DFT results

rev-vdW-DF2 run on C2H5 adsorbed on Al/Sc-terminated Al3Sc(111) precovered with 13.8 Al per nm², 1.16 nm² cell finished: adsorbate net charge from Bader charge analysis = -0.69 e, adsorption-induced work function change = -0.05 eV, highest-frequency harmonic mode of the adsorbate = 2967 cm^-1
rev-vdW-DF2 run on CH2OH on the Al-terminated (110) surface of Al3Ta finished: adsorbate net charge from Bader charge analysis = -0.86 e, Δφ on adsorption at 1.4 nm² per adsorbate = -0.28 eV, highest-frequency harmonic mode of the adsorbate = 3598 cm^-1
r2SCAN+rVV10 run on benzotriazole adsorbed on bare monoclinic ZrO2(-111), intact molecule, surface coverage 0.75 nm^-2 finished: Q_Bader(adsorbate), net = 0.07 e, adsorption-induced vacuum level shift = -1.22 eV
rev-vdW-DF2 run on Co(EtCp) adsorbed on Al/Co-terminated CoAl(110) finished: adsorbate net charge from Bader charge analysis = -0.39 e, Δφ on adsorption at 0.91 nm² per adsorbate = -0.77 eV, highest-frequency harmonic mode of the adsorbate = 3148 cm^-1
r2SCAN+rVV10 run on atomic N adsorbed on 4H-SiC(0001), with one H on each top Si atom, coverage of 1.02 nm⁻² (remark: at best metastable, as a reacted form is lower in r2SCAN+rVV10; a bond of the surface opens) finished: Q_Bader(adsorbate), net = -1.93 e, adsorption-induced vacuum level shift = -0.03 eV, absolute Hirshfeld spin moment of the adsorbate = 0.08 Bohr magnetons
r2SCAN+rVV10 run on WOCl4 on the 0.25 ML hcp-O (2×2) precovered Ru(0001) surface, intact molecule, surface coverage 0.99 nm^-2 (remark: at best metastable, as a reacted form is lower in r2SCAN+rVV10) finished: Q_Bader(adsorbate), net = -0.52 e, work function change upon adsorption = 0.58 eV
rev-vdW-DF2 run on atomic H adsorbed on Al-terminated θ-CuAl2(001) precovered with 6.8 CH3 per nm², cell cross-section 1.46 nm^2 (remark: the surface itself rearranges) finished: adsorbate net charge from Bader charge analysis = -0.81 e, adsorption-induced work function change = 0.00 eV, highest-frequency harmonic mode of the adsorbate = 1580 cm^-1
r2SCAN+rVV10 run on ZrCl4 adsorption on GaN(0001) covered by NH2 on 0.75 and NH3 on 0.25 of the top Ga atoms, intact molecule, surface coverage 0.95 nm^-2 (remark: the slab has an unscreened polarization field) finished: Q_Bader(adsorbate), net = -0.23 e, adsorption-induced vacuum level shift = 2.40 eV
r2SCAN+rVV10 run on β-Si3N4(0001) with 6.0 F and 6.0 NH per nm² and adsorbed TaCl5, intact molecule, surface coverage 0.67 nm^-2 finished: Q_Bader(adsorbate), net = 0.02 e, adsorption-induced vacuum level shift = 0.12 eV
r2SCAN+rVV10 run on HfCp(NMe2)3 adsorbed on bare AlN(10-10), intact molecule, surface coverage 0.59 nm^-2 (remark: partly dissociated, with a bond stretched by over 18%; at best metastable, as a reacted form is lower in r2SCAN+rVV10) finished: Q_Bader(adsorbate), net = -0.45 e, adsorption-induced vacuum level shift = -0.88 eV
r2SCAN+rVV10 run on Ta(NtBu)(NEt2)3 adsorbed on bare α-Al2O3(0001), coverage 0.73 per nm², intact (remark: partly dissociated, with a bond stretched by over 18%) finished: Q_Bader(adsorbate), net = -0.10 e, adsorption-induced vacuum level shift = -0.81 eV
rev-vdW-DF2 run on NH2 adsorbed on W(110) finished: adsorbate net charge from Bader charge analysis = -0.51 e, Δφ on adsorption at 1.14 nm² per adsorbate = -0.36 eV, highest-frequency harmonic mode of the adsorbate = 3404 cm^-1
rev-vdW-DF2 run on PH adsorbed on Ni-terminated δ-Ni2Si(100) (axes b < a < c) finished: adsorbate net charge from Bader charge analysis = -0.19 e, Δφ on adsorption at 1.05 nm² per adsorbate = 0.13 eV, highest-frequency harmonic mode of the adsorbate = 2186 cm^-1
rev-vdW-DF2 run on CHCHCO adsorbate on Rh(111) finished: adsorbate net charge from Bader charge analysis = -0.61 e, Δφ on adsorption at 1.01 nm² per adsorbate = -0.26 eV, highest-frequency harmonic mode of the adsorbate = 3019 cm^-1
rev-vdW-DF2 run on CN on Hf/N-terminated HfN(100) (remark: the program warned about an electronic state) finished: adsorbate net charge from Bader charge analysis = -0.87 e, Δφ on adsorption at 1.03 nm² per adsorbate = 0.58 eV, highest-frequency harmonic mode of the adsorbate = 1950 cm^-1
rev-vdW-DF2 run on atomic H on H-precovered Mo(110) (5.3 H/nm²), cell cross-section 1.12 nm^2 finished: adsorbate net charge from Bader charge analysis = -0.46 e, adsorption-induced work function change = -0.06 eV, highest-frequency harmonic mode of the adsorbate = 1112 cm^-1
rev-vdW-DF2 run on Si-terminated PtSi(011) slab (axes b < a < c) carrying adsorbed PtF (remark: some starts fell apart, so it may be short-lived) finished: adsorbate net charge from Bader charge analysis = -0.98 e, Δφ on adsorption at 1.58 nm² per adsorbate = 0.60 eV, highest-frequency harmonic mode of the adsorbate = 548 cm^-1
rev-vdW-DF2 run on CF3C(O)2CHC(O)O adsorbed on Cu(111) finished: adsorbate net charge from Bader charge analysis = -2.11 e, Δφ on adsorption at 1.41 nm² per adsorbate = 0.71 eV, highest-frequency harmonic mode of the adsorbate = 3037 cm^-1
rev-vdW-DF2 run on CH2NH2 on Al-terminated γ-TiAl(110) finished: adsorbate net charge from Bader charge analysis = -0.81 e, Δφ on adsorption at 1.37 nm² per adsorbate = -0.46 eV, highest-frequency harmonic mode of the adsorbate = 3364 cm^-1
r2SCAN+rVV10 run on TiI4 adsorbed on the clean RuAl(110) surface, intact molecule, surface coverage 1.00 nm^-2 (remark: partly dissociated, with a bond stretched by over 18%; at best metastable, as a reacted form is lower in r2SCAN+rVV10) finished: Q_Bader(adsorbate), net = -0.20 e, work function change upon adsorption = -0.49 eV
r2SCAN+rVV10 run on SiMe3(OEt) adsorbed on bare monoclinic WO3(001), coverage 0.92 per nm², intact (remark: at best metastable, as a reacted form is lower in r2SCAN+rVV10) finished: Q_Bader(adsorbate), net = 0.07 e, adsorption-induced vacuum level shift = -0.76 eV
r2SCAN+rVV10 run on Hf(NEt2)4 adsorbed on α-cristobalite SiO2(101) with 4.9 single silanols per nm², intact molecule, surface coverage 0.61 nm^-2 (remark: at best metastable, as a reacted form is lower in r2SCAN+rVV10) finished: Q_Bader(adsorbate), net = 0.12 e, adsorption-induced vacuum level shift = -0.71 eV
rev-vdW-DF2 run on CNH2 adsorbed on Ni/Si-terminated NiSi(111) finished: adsorbate net charge from Bader charge analysis = -1.68 e, Δφ on adsorption at 1.16 nm² per adsorbate = -0.60 eV, highest-frequency harmonic mode of the adsorbate = 3351 cm^-1
rev-vdW-DF2 run on CH3CHCHC(ads) on TiSi2(021) (C49 structure, Si termination, a < c < b) finished: adsorbate net charge from Bader charge analysis = -1.77 e, Δφ on adsorption at 1.36 nm² per adsorbate = -0.31 eV, highest-frequency harmonic mode of the adsorbate = 3005 cm^-1